With r²SCAN+rVV10, we obtain for Hf2SnZrSe8 (P3m1, no. 156) an electron band mass of 0.49 mₑ.